Task: estimate the PBEsol result for the Ca$_{4}$Pd$_{2}$N(100) surface [I4/mmm] (film 9.3 angstroms in thickness).
Answer: computed electronic band gap 0.00 eV

Task: estimate the PET-MAD-S 1.6 (machine-learned potential) result for the Zr$_{2}$TiVC$_{4}$(11-20) surface [R3m] (film 7.9 angstroms in thickness).
Answer: surface formation energy 3.28 J/m^2

Q: What does PBEsol give for a N-on-O substitution (4-fold site) in RbFeS$_{2}$O$_{8}$ [P-3] (1 of 24 replaced) (remark: not the ground state)?
A: The total magnetization of the cell is 16 μB and the maximum local spin moment is 3.928 μB.

Task: estimate the r²SCAN result for the PdNi$_{2}$P(001) surface [Cmcm] (film 6.5 angstroms in thickness).
Answer: average nearest-neighbour interatomic distance 2.237 Å, separation of the film's two opposite outermost atomic planes 5.381 Å and shortest interatomic distance d$_{min}$ 2.140 Å